DFT results

At the r²SCAN with HSE06 band edges level, interstitial H in Li8Ta2O9 (P-1) (in the growth that favours it most) shows a formation energy with Fermi level at valence band top (charge +1) of -1.97 eV and a formation energy with Fermi level at valence band top (charge -1) of 4.91 eV.
According to r²SCAN+rVV10, CuC2S2O6F6 (P-1) has an exfoliation energy of 10.7 meV/Å², an exfoliation energy of 13 meV/atom, a layer ionisation energy of 6.93 eV and a layer electron affinity of 5.70 eV.
At the r2SCAN level, Ni2ZnO4(101) (I4_1/a) (Zn termination above 2 O) shows a work function of 6.09 eV.
At the RPA+ on HSE06's orbitals level, neutral V_Br in rock-salt NaBr (q = 0, unpaired electrons: 1) (remark: this method missed its lab check) shows a formation energy (against half a free Br2 molecule) of 4.68 eV.
At the r²SCAN+U level, Mn3As2O8(011) (P2_1/c) (half a layer of O termination above Mn, half a layer of O and As) shows an outer atoms move out from slab middle (O) of 0.13 Å.
According to r²SCAN+rVV10, TlBr3 (C2/m) has an energy of formation of -0.58 eV/atom. As measured, TlBr3 (phase not stated) has a formation enthalpy of -250 kJ/mol, or -0.648 eV/atom (298.15 K).
According to r²SCAN with HSE06 band edges, Ni_In in InBi2AgS5 (Cmc2_1) (optimal growth conditions for forming the defect) has a formation energy with Fermi level at valence band top (charge +1) of 0.93 eV, a formation energy with Fermi level at valence band top (charge 0) of 1.02 eV, a formation energy with Fermi level at valence band top (charge -1) of 1.34 eV, a formation energy with Fermi level at valence band top (charge -2) of 2.83 eV and a formation energy with Fermi level at valence band top (charge -3) of 4.57 eV.
According to r2SCAN, the (001) surface of LaRh2SnGe (P4/nmm) (ending in Rh over 2 Sn) has a work function of 4.22 eV.